Formula, Space group, Method, Remark, Result
AlNi2Lu2, Immm, r²SCAN+SOC, not checked against measurements, "EPC constant λ 0.293; λtr along the a axis 0.290; transport electron-phonon coupling constant λtr along b 0.306; λtr,c 0.332; ω_log 14.9 meV"
RuTiP, P-62m, RPBE, not checked against measurements; the phonons aren't converged; the lattice has imaginary phonons at 295 K in one or more functionals, "EPC constant λ 4.37; λtr along the a axis 3.86; λtr,c 4.24; ω_log 8.23 meV"